Simulation summary

Within r2SCAN, Ba2TiPbO6 [Amm2] (+0.75% biaxial strain in the (001) plane) is found to have an energy relative to the unstrained cell of 1.161 meV/atom and a mean in-plane stress, positive in tension of 1.958 GPa.
Within MACE-MPA-0+D3(BJ) (machine-learned potential), Al₂TaNbO₈ [Cm, no. 8] ((001)-plane biaxial strain: -0.75%) is found to have an energy relative to the unstrained cell of 1.443 meV/atom and a mean in-plane stress, positive in tension of -2.594 GPa.
Pb₂SSe [P2₁/m, no. 11] (+2.4% [001] uniaxial strain, lateral dimensions fixed) was studied in MACE-MPA-0 (machine-learned potential), where its energy relative to the unstrained cell equals 3.368 meV/atom and its uniaxial stress, positive in tension equals 1.550 GPa.
Within revTPSS, PbCdSSe [R3m, no. 160] (-2% strain applied along the [0001] axis) is found to have an energy relative to the unstrained cell of 1.515 meV/atom and a uniaxial stress, positive in tension of -0.979 GPa.
Within rVV10, WRe₃O₁₂ [Pmm2, no. 25] (+0.8% strain applied along the [100] axis) is found to have an energy relative to the unstrained cell of 0.669 meV/atom and a uniaxial stress, positive in tension of 1.843 GPa.
InGa₄P₄Sb [R3m, no. 160] (-1% strain applied along the [0001] axis) was studied in LDA, where its energy relative to the unstrained cell equals 0.938 meV/atom and its uniaxial stress, positive in tension equals -1.354 GPa.
SiGe [Imm2, no. 44] (+1.6% strain applied along the [100] axis) was studied in PET-MAD-S 1.6 (machine-learned potential), where its energy relative to the unstrained cell equals 2.067 meV/atom and its uniaxial stress, positive in tension equals 1.912 GPa.
LaPd3Se4 [Pm-3n] (+1.5% biaxial strain in the (110) plane, other dimensions held) was studied in PBE, where its energy relative to the unstrained cell equals 5.538 meV/atom and its mean in-plane stress, positive in tension equals 2.588 GPa.
Zn₄S₃O [P3m1, no. 156] ((0001)-plane biaxial strain: +1%) was studied in PBEsol, where its energy relative to the unstrained cell equals 1.176 meV/atom and its mean in-plane stress, positive in tension equals 1.485 GPa.
Within PBE, Sc₂InN₃ [C2/m, no. 12] ((001)-plane biaxial strain: +2.4%) is found to have an energy relative to the unstrained cell of 13.24 meV/atom and a mean in-plane stress, positive in tension of 7.130 GPa.
t-zirconium(IV) oxide ((110)-plane biaxial strain: -1.5%) was studied in rigid-ion Morse (force field) (remark: doubtful), where its energy relative to the unstrained cell equals 11.98 meV/atom and its mean in-plane stress, positive in tension equals -11.93 GPa.
InGa₃Se₄ [P3m1, no. 156] (-1.5% (0001) biaxial strain, out-of-plane dimension fixed) was studied in SevenNet-l3i5+D3(BJ) (machine-learned potential), where its energy relative to the unstrained cell equals 4.054 meV/atom and its mean in-plane stress, positive in tension equals -1.750 GPa.
tetragonal perovskite lead(II) titanate ((110)-plane biaxial strain: -3.6%) was studied in HSE06 (remark: doubtful: it includes the strain energy of another functional's geometry), where its energy relative to the unstrained cell equals 10.16 meV/atom.
Within PET-OMat-S (machine-learned potential), InGaAl₂O₆ [Cm, no. 8] (+0.5% strain applied along the [001] axis) (remark: doubtful: it relaxed to a cell whose proportions differ from the given one's by over 8%) is found to have an energy relative to the unstrained cell of 0.137 meV/atom and a uniaxial stress, positive in tension of 0.705 GPa.
Within PBE, Ca₂ScVO₆ [I4/m, no. 87] (+2% (001) biaxial strain, out-of-plane dimension fixed) is found to have an energy relative to the unstrained cell of 8.922 meV/atom and a mean in-plane stress, positive in tension of 6.013 GPa.
Within MACE-MPA-0 (machine-learned potential), CaF2-type nickel disilicide (+2.4% strain applied along the [001] axis) is found to have an energy relative to the unstrained cell of 2.780 meV/atom and a uniaxial stress, positive in tension of 2.782 GPa.
Within PET-OMat-S (machine-learned potential), MnZn₅O₆ [P3m1, no. 156] (-1.5% strain applied along the [11-20] axis) is found to have an energy relative to the unstrained cell of 1.006 meV/atom and a uniaxial stress, positive in tension of -1.709 GPa.
hexagonal-diamond Ge [P63/mmc] (+1% uniaxial strain along [11-20]) was studied in SCAN, where its energy relative to the unstrained cell equals 0.955 meV/atom and its uniaxial stress, positive in tension equals 1.338 GPa.
A 2D sheet of BiNbSe₄ (uniaxial ΔL/L0 = -0.75% along the in-plane direction orthogonal to a shortest lattice vector) was studied in PBE, where its energy relative to the unstrained cell equals 0.481 meV/atom and its uniaxial stress, positive in tension equals -0.458 N/m.
NiAs-type AlP [P63/mmc] (+1% biaxial strain in the (0001) plane) was studied in GFN1-xTB (tight binding), where its energy relative to the unstrained cell equals 1.307 meV/atom and its mean in-plane stress, positive in tension equals 1.193 GPa.
Within PBE+D3(BJ), Cd₃Hg₂S₂Te₃ [Cm, no. 8] ((001)-plane biaxial strain: -3%) is found to have an energy relative to the unstrained cell of 7.308 meV/atom and a mean in-plane stress, positive in tension of -1.331 GPa.
Within RPBE, NaAgClBr [R3m, no. 160] ((0001)-plane biaxial strain: +1.5%) is found to have an energy relative to the unstrained cell of 1.147 meV/atom and a mean in-plane stress, positive in tension of 0.442 GPa.
Within PBEsol, Sn₂GeC [I2₁2₁2₁, no. 24] ((001)-plane biaxial strain: +2.4%) is found to have an energy relative to the unstrained cell of 6.939 meV/atom and a mean in-plane stress, positive in tension of 2.142 GPa.
Within MACE-MPA-0 (machine-learned potential), GeSi₂O₆ [C2, no. 5] (+1.6% [001] uniaxial strain, lateral dimensions fixed) is found to have an energy relative to the unstrained cell of 1.105 meV/atom and a uniaxial stress, positive in tension of 1.612 GPa.
Within CHGNet 0.3.0 (machine-learned potential), GaAl₃O₆ [R-3, no. 148] (+3% strain applied along the [0001] axis) is found to have an energy relative to the unstrained cell of 5.998 meV/atom and a uniaxial stress, positive in tension of 6.682 GPa.
Within SevenNet-l3i5 (machine-learned potential), CrFeNi₂ [Pmmm, no. 47] (+1.6% (001) biaxial strain, out-of-plane dimension fixed) is found to have an energy relative to the unstrained cell of 9.036 meV/atom and a mean in-plane stress, positive in tension of 7.970 GPa.
Ag₇Cd [Cmmm, no. 65] (+2% (010) biaxial strain, out-of-plane dimension fixed) was studied in PBEsol (remark: doubtful), where its energy relative to the unstrained cell equals 9.451 meV/atom.
GeSi₉ [R3m, no. 160] ((0001)-plane biaxial strain: -3%) was studied in SevenNet-0 (machine-learned potential), where its energy relative to the unstrained cell equals 21.16 meV/atom and its mean in-plane stress, positive in tension equals -5.396 GPa.
Within GFN1-xTB (tight binding), CuPt-ordered Ga₂PAs (+0.5% strain applied along the [11-20] axis) is found to have an energy relative to the unstrained cell of 0.139 meV/atom and a uniaxial stress, positive in tension of 0.409 GPa.
Within PBE, a 2D sheet of Zr₄SSe₇ (-1.5% in-plane biaxial strain) is found to have an energy relative to the unstrained cell of 4.751 meV/atom and a mean in-plane stress, positive in tension of -1.266 N/m.
Within PET-OMat-S (machine-learned potential), cubic trivanadium silicide ((111)-plane biaxial strain: -2%) is found to have an energy relative to the unstrained cell of 11.09 meV/atom and a mean in-plane stress, positive in tension of -7.129 GPa.
B2 ruthenium monoaluminide (-1.2% strain applied along the [001] axis) was studied in SevenNet-l3i5 (machine-learned potential), where its energy relative to the unstrained cell equals 1.501 meV/atom and its uniaxial stress, positive in tension equals -2.970 GPa.